Simulation summary

HfO₂ in the polar orthorhombic Pca2_1 structure with Gd replacing 12.5% and Si replacing 6.25% of the cations, charge-balanced by vacancies on 3.12% of the O sites, σ = 0, Hf₂₆Gd₄Si₂O₆₂ SQS (one configuration), monodomain, direction 1 = longest axis, direction 3 = +P defined from the fluorite structure by r2SCAN meta-GGA (remark: not checked against measurements; the polar phase is strongly distorted; functionals disagree widely) → piezoelectric coefficient d33 -0.9 pm/V, substrate-clamped piezoelectric response d33,f along c -3.15 pm/V
polar orthorhombic (Pca21) ZrO2 with uncompensated vacancies on 1.56% of the O sites, stress-free, Zr32O63 cell, single domain, axis 1 the long one and 3 along the polarization as counted from fluorite by r2SCAN+rVV10 (remark: not checked against measurements) → piezoelectric coefficient d33 -3.6 pm/V, piezoelectric coefficient d31 -2.0 pm/V, piezoelectric coefficient d32 -3.1 pm/V, piezoelectric coefficient d15 -2.6 pm/V, piezoelectric coefficient d24 8.2 pm/V, substrate-clamped piezoelectric response d33,f along c -5.21 pm/V
polar o-phase of HfO₂ (space group Pca2_1) doped with Mo at 6.25% of cation sites and charge-balanced by vacancies on 3.12% of cation sites, σ = 0, Hf₂₉Mo₂O₆₄ SQS (one configuration), monodomain, direction 1 = longest axis, direction 3 = +P defined from the fluorite structure by r2SCAN meta-GGA (remark: not checked against measurements) → piezoelectric coefficient d33 -2.9 pm/V, piezoelectric coefficient d31 -12.8 pm/V, piezoelectric coefficient d32 -3.3 pm/V, piezoelectric coefficient d15 -7.0 pm/V, piezoelectric coefficient d24 4.4 pm/V, substrate-clamped piezoelectric response d33,f along c -6.16 pm/V
Ca/Si co-substituted wurtzite Al₀.₇₅Sc₀.₂₅N with cation-site fractions of 2.08% Ca and 2.08% Si, zero external stress, random alloy modelled by one Al₃₄Sc₁₂SiCaN₄₈ SQS, no domain walls by DFT (PBEsol) (remark: the same calculation in r2SCAN+rVV10 missed its lab check) → piezoelectric coefficient d33 17.1 pm/V, piezoelectric coefficient d31 -6.4 pm/V, piezoelectric coefficient d15 -3.3 pm/V, substrate-clamped piezoelectric response d33,f along c 9.94 pm/V
wurtzite Al0.67Sc0.33N with Si on 2.08% of the cation sites and C on 2.08% of the anion sites, stress-free, one quasi-random Al31Sc16SiCN47 cell, single domain by DFT (PBEsol) (remark: the same calculation in r2SCAN+rVV10 missed its lab check) → piezoelectric coefficient d33 29.5 pm/V, piezoelectric coefficient d31 -10.5 pm/V, piezoelectric coefficient d15 -2.5 pm/V, substrate-clamped piezoelectric response d33,f along c 14.63 pm/V
w-Al₀.₇₅Sc₀.₂₅N:Gd with Gd at 12.5% of cation sites, zero external stress, random alloy modelled by one Al₃₀Sc₁₂Gd₆N₄₈ SQS, no domain walls by DFT-LDA (remark: the same calculation in r2SCAN+rVV10 missed its lab check) → piezoelectric coefficient d33 28.6 pm/V, piezoelectric coefficient d31 -10.9 pm/V, piezoelectric coefficient d15 -3.6 pm/V, substrate-clamped piezoelectric response d33,f along c 14.03 pm/V
ZrO₂ (polar orthorhombic Pca2₁) doped with B on 6.25% of the cation sublattice and charge-balanced by vacancies on 1.56% of O sites, σ = 0, Zr₃₀B₂O₆₃ SQS (one configuration), monodomain, direction 1 = longest axis, direction 3 = +P defined from the fluorite structure by HSE06 hybrid DFT (remark: not checked against measurements) → piezoelectric coefficient d33 0.5 pm/V, piezoelectric coefficient d31 -3.3 pm/V, piezoelectric coefficient d32 -2.6 pm/V, piezoelectric coefficient d15 -3.2 pm/V, piezoelectric coefficient d24 7.8 pm/V, substrate-clamped piezoelectric response d33,f along c -1.40 pm/V
Mg/Si co-substituted wurtzite GaN with cation-site fractions of 4.17% Mg and 4.17% Si, zero external stress, random alloy modelled by one Ga₄₄Mg₂Si₂N₄₈ SQS, no domain walls by DFT-LDA (remark: the same calculation in r2SCAN+rVV10 missed its lab check) → piezoelectric coefficient d33 2.9 pm/V, piezoelectric coefficient d31 -1.5 pm/V, piezoelectric coefficient d15 -3.5 pm/V, substrate-clamped piezoelectric response d33,f along c 2.11 pm/V
oxygen-doped wurtzite GaN (12.5% of the anion sites) with 4.17% compensating cation vacancies, single-domain configuration, supercell of Ga₄₆N₄₂O₆, σij = 0 for all components by DFT-LDA (remark: the same calculation in r2SCAN+rVV10 missed its lab check) → piezoelectric coefficient d33 3.1 pm/V, piezoelectric coefficient d31 -1.7 pm/V, piezoelectric coefficient d15 -3.8 pm/V, substrate-clamped piezoelectric response d33,f along c 2.25 pm/V
Ca/Ti co-substituted wurtzite AlN with cation-site fractions of 8.33% Ca and 8.33% Ti, zero external stress, random alloy modelled by one Al₄₀Ca₄Ti₄N₄₈ SQS, no domain walls by DFT (PBEsol) (remark: the same calculation in r2SCAN+rVV10 missed its lab check) → piezoelectric coefficient d33 9.8 pm/V, piezoelectric coefficient d31 -3.8 pm/V, piezoelectric coefficient d15 -3.6 pm/V, substrate-clamped piezoelectric response d33,f along c 6.56 pm/V
wurtzite-type AlN with B substituting 25% of the cations in c-axis-oriented columns, single-domain configuration, supercell of Al₃₆B₁₂N₄₈, σij = 0 for all components by r2SCAN meta-GGA (remark: the same calculation in r2SCAN+rVV10 missed its lab check) → piezoelectric coefficient d33 4.0 pm/V, piezoelectric coefficient d31 -1.6 pm/V, piezoelectric coefficient d15 -0.7 pm/V, substrate-clamped piezoelectric response d33,f along c 2.96 pm/V
polar orthorhombic (Pca21) HfO2 with Lu on 6.25% of the cation sites and Nb on 6.25% of the cation sites, stress-free, one quasi-random Hf28Lu2Nb2O64 cell, single domain, axis 1 the long one and 3 along the polarization as counted from fluorite by DFT (PBEsol) (remark: not checked against measurements) → piezoelectric coefficient d33 -1.9 pm/V, piezoelectric coefficient d31 -3.1 pm/V, piezoelectric coefficient d32 -1.9 pm/V, piezoelectric coefficient d15 -2.7 pm/V, piezoelectric coefficient d24 8.2 pm/V, substrate-clamped piezoelectric response d33,f along c -3.52 pm/V
HfO₂ (polar orthorhombic Pca2₁) doped with Co on 6.25% of the cation sublattice and charge-balanced by vacancies on 3.12% of O sites, σ = 0, Hf₃₀Co₂O₆₂ SQS (one configuration), monodomain, direction 1 = longest axis, direction 3 = +P defined from the fluorite structure by DFT (PBEsol) (remark: not checked against measurements) → piezoelectric coefficient d33 -1.5 pm/V, piezoelectric coefficient d31 -3.0 pm/V, piezoelectric coefficient d32 -2.5 pm/V, piezoelectric coefficient d15 -3.0 pm/V, piezoelectric coefficient d24 7.1 pm/V, substrate-clamped piezoelectric response d33,f along c -3.17 pm/V
Li/In co-substituted wurtzite ZnO with cation-site fractions of 8.33% Li and 8.33% In, zero external stress, random alloy modelled by one Zn₄₀Li₄In₄O₄₈ SQS, no domain walls by HSE06 hybrid DFT (remark: the same calculation in r2SCAN+rVV10 missed its lab check) → piezoelectric coefficient d33 13.1 pm/V, piezoelectric coefficient d31 -5.9 pm/V, piezoelectric coefficient d15 -10.5 pm/V, substrate-clamped piezoelectric response d33,f along c 6.77 pm/V
wurtzite-type AlN with B substituting 8.33% of the cations in c-axis-oriented columns, single-domain configuration, supercell of Al₄₄B₄N₄₈, σij = 0 for all components by HSE06 hybrid DFT (remark: the same calculation in r2SCAN+rVV10 missed its lab check) → piezoelectric coefficient d33 5.1 pm/V, piezoelectric coefficient d31 -2.0 pm/V, piezoelectric coefficient d15 -2.0 pm/V, substrate-clamped piezoelectric response d33,f along c 3.92 pm/V
Ca/Sn co-substituted wurtzite AlN with cation-site fractions of 4.17% Ca and 4.17% Sn, zero external stress, random alloy modelled by one Al₄₄Ca₂Sn₂N₄₈ SQS, no domain walls by r2SCAN meta-GGA (remark: the same calculation in r2SCAN+rVV10 missed its lab check) → piezoelectric coefficient d33 5.8 pm/V, piezoelectric coefficient d31 -2.4 pm/V, piezoelectric coefficient d15 -3.0 pm/V, substrate-clamped piezoelectric response d33,f along c 4.34 pm/V
w-ZnO:Cd with Cd at 16.7% of cation sites, zero external stress, random alloy modelled by one Zn₄₀Cd₈O₄₈ SQS, no domain walls by HSE06 hybrid DFT (remark: the same calculation in r2SCAN+rVV10 missed its lab check) → piezoelectric coefficient d33 12.2 pm/V, piezoelectric coefficient d31 -5.8 pm/V, piezoelectric coefficient d15 -11.6 pm/V, substrate-clamped piezoelectric response d33,f along c 6.18 pm/V
wurtzite Al0.75Sc0.25N with Ca on 2.08% of the cation sites and O on 2.08% of the anion sites, stress-free, one quasi-random Al35Sc12CaN47O cell, single domain by r2SCAN meta-GGA (remark: the same calculation in r2SCAN+rVV10 missed its lab check) → piezoelectric coefficient d33 15.0 pm/V, piezoelectric coefficient d31 -5.6 pm/V, piezoelectric coefficient d15 -2.8 pm/V, substrate-clamped piezoelectric response d33,f along c 9.18 pm/V
Ca/Hf co-substituted wurtzite GaN with cation-site fractions of 4.17% Ca and 4.17% Hf, zero external stress, random alloy modelled by one Ga₄₄Ca₂Hf₂N₄₈ SQS, no domain walls by r2SCAN meta-GGA (remark: the same calculation in r2SCAN+rVV10 missed its lab check) → piezoelectric coefficient d33 3.8 pm/V, piezoelectric coefficient d31 -1.8 pm/V, piezoelectric coefficient d15 -3.2 pm/V, substrate-clamped piezoelectric response d33,f along c 2.73 pm/V
polar orthorhombic (Pca21) HfO2 with Al on 12.5% of the cation sites and Nb on 12.5% of the cation sites, stress-free, one quasi-random Hf24Al4Nb4O64 cell, single domain, axis 1 the long one and 3 along the polarization as counted from fluorite by DFT-LDA (remark: not checked against measurements; uncertain, as one strain is very soft) → piezoelectric coefficient d33 -2.2 pm/V, piezoelectric coefficient d31 -6.8 pm/V, piezoelectric coefficient d32 -1.5 pm/V, piezoelectric coefficient d15 -4.6 pm/V, piezoelectric coefficient d24 11.3 pm/V
ZrO₂ (polar orthorhombic Pca2₁) doped with Dy on 6.25% of the cation sublattice and charge-balanced by vacancies on 1.56% of O sites, σ = 0, Zr₃₀Dy₂O₆₃ SQS (one configuration), monodomain, direction 1 = longest axis, direction 3 = +P defined from the fluorite structure by DFT (PBEsol) (remark: not checked against measurements) → piezoelectric coefficient d33 -2.5 pm/V, piezoelectric coefficient d31 -1.2 pm/V, piezoelectric coefficient d32 -3.3 pm/V, piezoelectric coefficient d15 -2.5 pm/V, piezoelectric coefficient d24 9.9 pm/V, substrate-clamped piezoelectric response d33,f along c -4.01 pm/V
wurtzite GaN with 18.8% Zn on the cation sublattice compensated by V_N on 6.25% of N sites, zero external stress, random alloy modelled by one Ga₃₉Zn₉N₄₅ SQS, no domain walls by r2SCAN meta-GGA (remark: the same calculation in r2SCAN+rVV10 missed its lab check) → piezoelectric coefficient d33 3.6 pm/V, piezoelectric coefficient d31 -1.9 pm/V, piezoelectric coefficient d15 -3.6 pm/V, substrate-clamped piezoelectric response d33,f along c 2.53 pm/V
w-Ga₀.₇₅Sc₀.₂₅N:Lu with Lu at 4.17% of cation sites, zero external stress, random alloy modelled by one Ga₃₄Sc₁₂Lu₂N₄₈ SQS, no domain walls by HSE06 hybrid DFT (remark: the same calculation in r2SCAN+rVV10 missed its lab check) → piezoelectric coefficient d33 10.0 pm/V, piezoelectric coefficient d31 -3.9 pm/V, piezoelectric coefficient d15 -3.1 pm/V, substrate-clamped piezoelectric response d33,f along c 6.32 pm/V
wurtzite Al0.75Sc0.25N with Ca on 2.08% of the cation sites and Hf on 2.08% of the cation sites, stress-free, one quasi-random Al34Sc12HfCaN48 cell, single domain by DFT (PBEsol) (remark: the same calculation in r2SCAN+rVV10 missed its lab check) → piezoelectric coefficient d33 19.3 pm/V, piezoelectric coefficient d31 -7.2 pm/V, piezoelectric coefficient d15 -3.2 pm/V, substrate-clamped piezoelectric response d33,f along c 10.87 pm/V